Simulation summary

Q: What does SevenNet-0 (machine-learned potential) give for ordered NaTa0.5Nb0.5O3 (P4/mmm, #123)?
A: The bulk elastic modulus is 186 GPa.

Task: estimate the LDA result for c-O2Zr.
Answer: bulk elastic modulus 270 GPa
When O2Zr (cubic, Fm-3m) is measured, the bulk modulus is 239 GPa (film, nanostructure, nanocrystalline, 5-10 nm grains, stabilizer-free, derived from indentation, nanoindentation).

Q: What does PBEsol give for AlBi2O6Ru (Fm-3m, #225) (at 4 gigapascals) (remark: doubtful)?
A: The highest spin magnetic moment among all atomic sites is 0.389 μB.

Task: estimate the SevenNet-l3i5 (machine-learned potential) result for RuCo (R-3m) (remark: not the ground state).
Answer: V/N 12.5 Å^3/atom